Computed values

We ran PBEsol on Sc₂InGaN₄ [#65] and found that its formation energy is -1.0 eV/atom. When In₂GaAs₂Bi [#8] is calculated with r2SCAN, the formation energy is -0.2 eV/atom. We ran r²SCAN+SOC on Au₃InBi₂ [#139] and found that its formation energy is 0.0 eV/atom. When SrCa₃S₄ [#65] is calculated with r2SCAN, the formation energy is -2.4 eV/atom. When Cd₃HgZn₂Te₆ [#156] is calculated with AM05 (remark: doubtful: it includes the strain energy of another functional's geometry), the formation energy is -0.3 eV/atom. We ran PET-MAD-S 1.6 (machine-learned potential) on LaPt₂Zn₃ [#191] and found that its formation energy is -0.8 eV/atom. We ran LDA on Pb7Se6Te [R3m] (remark: doubtful: it includes the strain energy of another functional's geometry) and found that its formation energy is -0.2 eV/atom. We ran PET-OMAD-S (machine-learned potential) on AlPS₂TeSe [#1] (superlattice with 2/2 periodicity) and found that its formation energy is -0.4 eV/atom. When Mg2CdZnSe3S [Cm] is calculated with PBEsol+D3(BJ) (remark: doubtful: it includes the strain energy of another functional's geometry), the formation energy is -0.9 eV/atom. We ran WC on KLi₂VSe₄ [#121] and found that its formation energy is -0.9 eV/atom. We ran RPA@r²SCAN on InBNP [Pmc21] and found that its formation energy is -0.1 eV/atom. When Ta₂Ni₄AlGe₅ [#139] is calculated with HSE06, the formation energy is -0.1 eV/atom. When TiPtSe₃Te [#156] is calculated with rVV10, the formation energy is -0.7 eV/atom. When LHO [#12] is calculated with r²SCAN+D3(BJ)-ATM, the formation energy is -3.7 eV/atom. When In₄AlBi₄Sb [#1] is calculated with r²SCAN+D3(BJ)-ATM (remark: doubtful: it includes the strain energy of another functional's geometry), the formation energy is -0.1 eV/atom. When RuNiGaAl [#47] is calculated with optB86b-vdW, the formation energy is -0.5 eV/atom.